Calculated properties

δ-MoN (P63mc), neutral B interstitial defect, 32-atom cell by PBEsol → density of states within about 0.4 eV of the Fermi energy 0.423 states/eV per atom
Cs2LaYZn2Te6 (C2/m) by PBE → harmonic average of the effective mass of holes over crystal directions 0.423 m_0, polycrystalline shear modulus in the Voigt-Reuss-Hill approximation 7.59 GPa, Young's modulus E in the Hill approximation 19.75 GPa, ω_max(Γ) of the simulation cell 183.7 cm^-1, alloy formation enthalpy from the Cmcm parent compounds CsLaZnTe3 and CsYZnTe3 0.919 meV atom⁻¹, ν (Hill average) 0.301
Cs4H4SeS3O16 (P1) by SevenNet-0 (machine-learned potential) → volume per atom 18.0 Å3/atom
AlCu (P4/mmm), neutral Cu vacancy, under +1.5% of biaxial strain in the (001) plane, 32-atom cell, Cu-rich by PET-OMAD-S (machine-learned potential) → defect formation enthalpy ΔH_f 0.38 eV